| Crystal | Symmetry | System | Method | Result |
|---|---|---|---|---|
| AlGeLa | #109 | - | r2SCAN | E_form -0.8 eV atom⁻¹ |
| GeTe | - | sheet | rSCAN | direction-averaged hole mass m_h (harmonic mean) 0.159 m0 |
| NiPdPt₂Si₄ | #6 | - | PBEsol | electronic DOS in a window of about ±0.2 eV centered on the Fermi energy 0.269 states/eV per atom |
| NbO₄V | #65 | (001) plane strained biaxially by +3.6% | PBEsol | net magnetization 0.3 μB/atom |